Task: estimate the PET-OMat-S (machine-learned potential) result for rhombohedral MnPdS2 (#166).
Answer: bulk modulus 93 GPa

Q: What does rev-vdW-DF2 give for triclinic Hf4ZrTiS2Se10 (#1) (ε_biax = +2% in the (001) plane)?
A: The volume is 24.7 Å³/atom.

Task: estimate the SCAN result for cubic CaV2O4 (#227).
Answer: formation energy -2.83 eV/atom

Q: What does MACE-MPA-0 (machine-learned potential) give for HfZrTiO6 (I4mm)?
A: The volume is 10.6 Å³/atom.

Q: What does PET-OMat-S (machine-learned potential) give for rhombohedral Cu3NbS3Se (#160)?
A: The elastic constant C44 is 30.90 GPa, the Poisson's ratio (Hill average) is 0.239, the longitudinal speed of sound in a polycrystal is 4.010 km/s, the transverse speed of sound in a polycrystal is 2.349 km/s and the elastic Debye temperature is 279.1 K.

Task: estimate the PET-MAD-S 1.6 (machine-learned potential) result for Ta4Mo3 (I4/mmm) (+2% uniaxial strain along [100]).
Answer: volume 17.2 Å³/atom

Task: estimate the PET-MAD-S 1.6 (machine-learned potential) result for monoclinic CdSr4O5 (#12).
Answer: lowest optical phonon at the zone centre (negative if imaginary) 72.56 cm⁻¹

Q: What does optPBE-vdW give for cubic CePd2In (#225)?
A: The magnetic moment is 0.17 μB/atom.

Q: What does PET-OMAD-S+D3(BJ) (machine-learned potential) give for C7H3IN4 (P21) (at 1.5 GPa) (remark: without LO-TO splitting)?
A: The highest zone-center phonon is 3128 cm-1.

Task: estimate the PBEsol result for hexagonal YAgSn (#186) ((0001) in-plane biaxial strain of +3.6%, no out-of-plane cell relaxation).
Answer: density of states within about 0.2 eV of the Fermi level 0.187 states/eV per atom, energy relative to the unstrained cell 37.37 meV/atom and mean in-plane stress, positive in tension 6.630 GPa

Q: What does r2SCAN-L give for cubic Si3Sn (#225)?
A: The volume is 18.4 Å³/atom.

Task: estimate the PBEsol result for orthorhombic MgZn4S4Se (#44).
Answer: volume 20.5 Å³/atom

Task: estimate the TPSS result for Mg3AlB8 (P6/mmm).
Answer: calculated band gap 0.00 eV

Q: What does rev-vdW-DF2 give for Sn3S2Te4 (P3m1) (+3% uniaxial strain along [11-20]) (remark: doubtful)?
A: The energy relative to the unstrained cell is 2.936 meV/atom.

Task: estimate the PBEsol result for orthorhombic Ba5SrTi4O14 (#38) (-0.5% uniaxial deformation along [001]).
Answer: energy relative to the unstrained cell 0.222 meV/atom and uniaxial stress, positive in tension -0.886 GPa

Q: What does HSE06+D3(BJ) give for Si3GeO8 (I-42m)?
A: The calculated smallest direct gap is 6.278 eV.